Simulation summary

Calculations on ordered YSc₂.₅In₀.₅N₄ (No. 65) (applied [010]–[001] shear of +1.5%) with r2SCAN meta-GGA yield an average distance from each atom to its closest neighbor of 2.283 angstrom, a shortest center-to-vertex distance in the Y coordination polyhedron of 2.325 angstrom and a maximum first-shell bond length around yttrium of 2.355 angstrom.